{"formula": "IrZn4", "sg": "C2/c", "case": "193Ir Mössbauer spectrum", "xc": "r2SCAN", "quadrupole splitting ΔE_Q of Ir [mm/s]": 1.58, "principal component of the electric field gradient at the iridium site [×10²¹ V/m²]": 9.26, "asymmetry parameter of the electric field gradient at Ir": 0.83}
{"formula": "AuY3Zn3", "sg": "Imm2", "case": "Au-197 Moessbauer spectrometry", "xc": "r2SCAN", "quadrupole splitting ΔE_Q of Au [mm/s]": 4.02, "principal component of the electric field gradient at the gold site [×10²¹ V/m²]": 37.1, "asymmetry parameter of the electric field gradient at Au": 0.35}
{"formula": "Ir2Ni2W3", "sg": "Cmmm", "case": "Ir-193 Moessbauer spectrometry", "xc": "r2SCAN", "quadrupole splitting ΔE_Q of Ir [mm/s]": -0.64, "principal component of the electric field gradient at the iridium site [×10²¹ V/m²]": -3.64, "asymmetry parameter of the electric field gradient at Ir": 0.96}
{"formula": "Y3RhIr2", "sg": "Cmmm", "case": "193Ir Mössbauer spectrum", "xc": "r2SCAN", "quadrupole splitting ΔE_Q of Ir [mm/s]": 0.32}